Simulation summary

compound & symmetry & system & theory & remark & result & experiment \\
\hline
Mn2Sb & P4/nmm & spins alternating (100) planes & r²SCAN & doubtful: it includes the strain energy of another functional's geometry & ΔE vs. FM start 243.7 meV per Mn atom & - \\
PtS$_2$Se$_2$Sn & P3m1 & +2.4% strain along the [1-100] axis, no transverse cell relaxation & r2SCAN+D3(BJ) & - & mean distance to the closest neighbouring atom 2.535 Å; shortest center-to-vertex distance in the Sn coordination polyhedron 2.577 Å; maximum first-shell Sn–neighbour separation r$_{max}$ 2.701 Å & - \\
defect chalcopyrite CdGa2Se4 & I-4 & +2% biaxial strain in the (110) plane, other dimensions held & r²SCAN & - & theoretical lowest direct band-gap energy E$_{dir}$ 1.782 eV & unstrained CdGa2Se4 (I-4): smallest direct gap = 2.5 eV (photoconductivity) \\
Ge$_2$PbSi & P3m1 & - & PBE & - & density 5.797 g/cm^3; mean distance to the closest neighbouring atom 2.535 Å; lattice constant a 4.225 Å; unit-cell parameter c 21.15 Å; avg. NN distance at the Pb site (4 neighbors) 2.707 Å & - \\
Sr2ZrTiO6 & P4mm & - & PBEsol & doubtful & lowest Γ-point phonon frequency excluding acoustic modes (imaginary reported as negative) -115.7 cm^-1 & - \\
WSe2 & - & sheet & PET-MAD-S 1.6 (machine-learned potential) & - & in-plane ⟨Y$_{2D}$⟩ 109.6 N/m & - \\
MoS$_4$W & P-6m2 & uniaxial strain ∥ [0001]: +1% & GFN1-xTB (tight binding) & doubtful: it relaxed to a cell whose proportions differ from the given one's by over 8% & cell volume per atom 17 Å³/atom & - \\
B2 AlSc & - & -2.4% biaxial strain parallel to (001) & r²SCAN & - & theoretical bandgap 0.0 eV & - \\